DFT results

compound & symmetry & method & result \\
\hline
Sc4RuCu3 & #123 & r²SCAN & absorption cross section per particle volume (C_abs/V) for a small sphere immersed in water, 400 to 700 nm 22 μm²/μm³; absorption cross section per particle volume (C_abs/V) for a small sphere immersed in water, 700 to 1350 nm 8.6 μm²/μm³ \\
Ag5Al2F12 & #12 & HSE & theoretical VBM–CBM gap 2.02 eV \\